r2SCAN+rVV10 with HSE06 band edges gives a Te_{Sb} center in InSbS3 [Pnma] (in the growth environment that most promotes this defect) a formation energy with Fermi level in mid gap of 0.39 eV.

r2SCAN with HSE06 band edges gives a Br_{Se} center in RuAsSe [P21] (at (0.35, 0.88, 0.88) on Wyckoff site 2a, growth optimized to form this defect) (remark: further charges may be stable) a formation energy with Fermi level in mid gap of 1.31 eV.